[r2SCAN+rVV10//rev-vdW-DF2] CH3 adsorbed on Co/Si-terminated CoSi(100) precovered with 2.6 acac per nm², 1.56 nm² cell, acac: acetylacetonate (remark: the same calculation in rev-vdW-DF2 missed its lab check on clean surfaces; the slab's lower magnetic state isn't used; the clean surface's cell may differ in width): change in adsorption energy from the clean surface (positive if weaker) = 0.83 eV